Simulation summary

| compound | symmetry | functional | lowest ω_opt(Γ) (< 0 if imaginary) [cm⁻¹] |
|---|---|---|---|
| Pt3Cu2 | R-3m | PET-OMat-S (machine-learned potential) | 41.70 |
| hexagonal Pd6InSb | P-6m2 | PET-OMat-S (machine-learned potential) | 40.51 |